| Compound | Symmetry | System | Theory | Result |
|---|---|---|---|---|
| tetragonal In3CuP2Se2 | P-4m2 | - | PBEsol | volume 25 Å³ per atom |
| tetragonal CuPtW | P4/nmm | (110) in-plane biaxial strain of +2%, no out-of-plane cell relaxation | PBEsol | density of states within about 0.2 eV of the Fermi level 0.462 states/eV per atom; energy relative to the unstrained cell 17.04 meV/atom; mean in-plane stress, positive in tension 9.161 GPa |
| orthorhombic HgLi2SiSe2Te2 | Fmm2 | applied [010]–[100] shear of +3.6% | PBEsol | lowest optical phonon at the zone centre (negative if imaginary) 25.03 cm⁻¹ |
| orthorhombic NbZr2HfN4 | Pmmm | - | PBEsol | volume 11 Å³ per atom |